First-principles data

Compound	Symmetry	System	Theory	Remark	Result
PtB2	Pmmn	-	HSE06	-	density of states within about 0.2 eV of the Fermi level 0.246 states/eV per atom
Zn$_{3}$WTi$_{4}$	P4/mmm	-	rev-vdW-DF2	-	density of states within about 0.2 eV of the Fermi level 0.735 states/eV per atom
ZrPb2CGe2	I-4m2	-	GAM	-	density of states within about 0.2 eV of the Fermi level 0.345 states/eV per atom
rock-salt HfN	Fm-3m	+5.4% shear strain between [001] and [110]	LDA	-	density of states within about 0.2 eV of the Fermi level 0.281 states/eV per atom; mean Fermi velocity 11.25 10⁵ m/s; energy relative to the unstrained cell 13.50 meV/atom; shear stress 7.127 GPa
GaPdRuTi	I-4m2	keeping the ZrRuPdGa lattice	r²SCAN	-	density of states within about 0.2 eV of the Fermi level 0.335 states/eV per atom; mean Fermi velocity 5.491 10⁵ m/s; Drude plasma energy (mean over directions) 4.177 eV; Drude plasma energy (in the basal plane) 1.385 eV; Drude plasma energy (along c) 6.965 eV; resistivity times mean free path, ρλ (mean over directions) 16.54 10⁻¹⁶ Ω m²
Zn$_{4}$ScCa	F-43m	-	LDA	-	density of states within about 0.2 eV of the Fermi level 0.478 states/eV per atom
Lu$_{5}$N$_{4}$	R-3m	-	rVV10	-	density of states within about 0.2 eV of the Fermi level 0.329 states/eV per atom
In3Au4Zn	P4/mmm	-	r²SCAN	-	density of states within about 0.2 eV of the Fermi level 0.381 states/eV per atom
TiPtSSe3	P3m1	-	r²SCAN+rVV10+SOC	-	density of states within about 0.2 eV of the Fermi level 0.164 states/eV per atom
ReW$_{2}$S$_{5}$Te	Cm	-	MS1	-	density of states within about 0.2 eV of the Fermi level 0.500 states/eV per atom
GaRuSr$_{2}$	R3m	3 GPa	LDA	-	density of states within about 0.2 eV of the Fermi level 0.854 states/eV per atom; mean Fermi velocity 3.036 10⁵ m/s
PtV$_{2}$	Fmmm	keeping the V$_{2}$Ni lattice	r²SCAN	-	density of states within about 0.2 eV of the Fermi level 0.853 states/eV per atom; mean Fermi velocity 3.824 10⁵ m/s
ZnNi$_{4}$Yb	F-43m	keeping the YbNi$_{4}$Au lattice	HSE06	doubtful	density of states within about 0.2 eV of the Fermi level 0.484 states/eV per atom; spin polarisation near the Fermi level -60.56 %
TiBaAs$_{2}$	P6$_{3}$/mmc	-	vdW-DF3-opt2	-	density of states within about 0.2 eV of the Fermi level 0.290 states/eV per atom
1T-niobium diselenide	-	-	HSE06+D3(BJ)	-	density of states within about 0.2 eV of the Fermi level 0.416 states/eV per atom; mean Fermi velocity 6.492 10⁵ m/s
Ni$_{8}$MoCr	P4/m	-	r²SCAN+rVV10	-	density of states within about 0.2 eV of the Fermi level 1.098 states/eV per atom